Simulation summary

formula	system	functional	remark	total cross section for ionization by electron impact at 12 eV [Å²]	total cross section for ionization by electron impact at 15 eV [Å²]	total cross section for ionization by electron impact at 20 eV [Å²]	total cross section for ionization by electron impact at 30 eV [Å²]	total cross section for ionization by electron impact at 50 eV [Å²]	total cross section for ionization by electron impact at 70 eV [Å²]
gaseous ZrCl3(NH2)	name: amidotrichlorozirconium	binary-encounter-Bethe (BEB) theory on Hartree-Fock orbitals with an ωB97M-V threshold	not checked against measurements; Hartree-Fock's electronic state may differ from DFT's	0.167	1.57	5.36	10.2	14.2	15.1